Simulation summary

Si(110), with one H on each top Si atom, after adsorbing 1.6 HF per nm², 1.25 nm² cell by r2SCAN+rVV10 (remark: a rebuilt layer, which a real surface needn't reach; from a provisional projection) → mean ICOHP of the intact back bonds to Si before the modification (surface Si bonded to 1 H of the added atoms) -5.54 eV, mean ICOHP of the intact back bonds to Si after the modification (surface Si bonded to 1 H of the added atoms) -5.58 eV
NH<sub>2</sub>/NH-terminated a-Si<sub>3</sub>N<sub>4</sub> with 5.2 HF/nm² adsorbed (rearranged structure), 1.16 nm² cell by r2SCAN+rVV10 (remark: a rebuilt layer, which a real surface needn't reach; from a provisional projection; one patch of a glass that a learned potential made) → mean ICOHP of the intact back bonds to Si before the modification (lifted surface N bonded to 2 H of the added atoms) -7.25 eV, mean ICOHP of the intact back bonds to Si after the modification (lifted surface N bonded to 2 H of the added atoms) -8.74 eV